Computed values

lead mercury oxide Pb23HgO24 in Amm2, No. 38, (010) face
functional: r²SCAN+rVV10
surface energy: 0.85 J/m2

uranium tungsten oxide UWO5 in P2221, No. 17
functional: r²SCAN
density: 8.41 g/cm³
energy above competing phases: 4 meV/atom
cohesive energy: 6.85 eV/atom

Ga31O45(BO3) in P1, (101) surface
functional: r²SCAN
surface energy: 1.32 J/m2

tantalum telluride Ta3Te2 in I4/mmm, No. 139
functional: r²SCAN+D4
density: 11.72 g/cm³
energy above competing phases: 25 meV/atom
states at Fermi level: 0.46 per eV per atom

zirconium nitride Zr3N in R-3c, No. 167, point defect H_i
functional: r²SCAN
binding energy of one added H atom: 0.74 eV
volume that one added H atom takes up: 0.2 Å³
change of the cell's net moment with one H atom added: 0.00 μB

lithium magnesium chromium oxide LiMg6CrO8 in Fm-3m, No. 225
functional: PBEsol+U
change of the mean refractive index with pressure: -1.32 10⁻³ per GPa
largest stress-optic coefficient: 3.10 per TPa
largest acousto-optic figure of merit for longitudinal sound: 0.59 10⁻¹⁵ s³/kg
largest Brillouin figure n⁷p²/ρv: 0.8 10⁻⁹ m² s/kg

2H-FeAgO2
functional: r²SCAN+U
bulk modulus: 149 GPa

chalcopyrite GaLiTe2
functional: r²SCAN
density: 4.57 g/cm³
energy above competing phases: -30 meV/atom
cohesive energy: 2.98 eV/atom

palladium indium tin selenide Pd3InSnSe2 in R-3m, No. 166
functional: r²SCAN+rVV10
net magnetic moment: 0.00 μB/atom

Ni7Zn in Fm-3m
functional: r²SCAN
volume: 10.8 Å³/atom

La2Pt2O7 in Fd-3m
functional: HSE06
computed least direct gap: 2.93 eV
computed band gap with spin-orbit coupling: 2.45 eV

lutetium copper manganese oxide Lu16Cu15MnO48 in P1, No. 1
functional: r²SCAN+U
density: 8.79 g/cm³
energy above competing phases: 75 meV/atom

calcium magnesium zinc telluride CaMg8Zn3Te12 in P1, No. 1
functional: r²SCAN
electronic permittivity by r2SCAN: 5.48

InCdAsS in R3m, No. 160, (10-14) face
functional: r²SCAN+rVV10
surface energy: 0.79 J/m2

MgAgAs-type PtLuSb
functional: r²SCAN+rVV10
computed band gap: 0.23 eV

intermetallic Ac3Pt8Au in R3m, No. 160
functional: r²SCAN
elongation of the equilibrium shape: 1
flatness of the equilibrium shape: 1.121
share of the equilibrium shape on its main form of face: 23 %
mean surface energy of the equilibrium shape: 1.24 J/m²
formation energy of a 5 nm particle: -0.770 eV per atom
sphericity of the equilibrium shape: 0.96

scheelite-type VErO4
functional: derived from HSE06, and from the study of self-trapping (r²SCAN+rVV10, with the carrier's self-interaction removed), with any spin-orbit correction
remark: 4f levels left out
computed band gap, with any spin-orbit shift, less the depth of the self-trapped hole's level: 3.29 eV

stannite SnMgCu2Se4, (001) face
functional: r²SCAN
remark: may be polar
surface energy: 0.91 J/m2

Al5Sb3Te3 in Pmm2
functional: r²SCAN
net magnetic moment: 0.00 μB/atom

intermetallic Cs3Au in C2/m, No. 12
functional: r²SCAN
net magnetic moment: 0.00 μB/atom

holmium magnesium silicide Ho2MgSi2 in P4/mbm, No. 127
functional: r²SCAN
volume: 21.2 Å³/atom

ZrTaN in P4/nmm, (110) surface
functional: the study of adsorption in HSE06+D4 (starting from r²SCAN's structures)
adsorption energy of CO by HSE06+D4: -3.319 eV

platinum boride Pt3B2 in R-3c, No. 167, (11-23) face
functional: r²SCAN
surface energy: 1.42 J/m2

intermetallic Pt2Sn3 in P63/mmc, No. 194, (0001) face
functional: r²SCAN+rVV10
surface energy: 1.05 J/m2

SrSnO2 in Pmmn, scheme: MBD-FI, parts: layers
functional: HSE06 without dispersion (on r²SCAN+rVV10's structures)
exfoliation energy in HSE06 without a dispersion term: 5.8 meV/Å²

ZnSe in P63mc, (11-20) surface
functional: r²SCAN+rVV10
ionization energy: 5.97 eV
observed: ZnSe (F-43m): ionisation energy 6.7 eV (sum of band gap and electron affinity)

Hf6PtAl2 in P-62m
functional: r²SCAN
net magnetic moment: 0.00 μB/atom

Ti5Sb3 in Pnma
functional: r²SCAN
formation energy: -0.56 eV/atom

wurtz-stannite GaCd2AgS4, point defect V_Cd×, μ_Cd at the Cd-rich limit
functional: r²SCAN
formation energy: 3.92 eV

β-SnS in Cmcm, interstitial Zn
functional: the study of a defect (r²SCAN+rVV10, against HSE06's band edges)
defect's formation energy in mid-gap, under the growth that favours it: 1.70 eV
interstitial's formation energy in mid-gap, from its element: 0.75 eV

NiPt3O6 in Cmmm
functional: r²SCAN+U
volume: 11.2 Å³/atom

Pt2GeBi3 in P21, No. 4
functional: r²SCAN
net magnetic moment: 0.00 μB/atom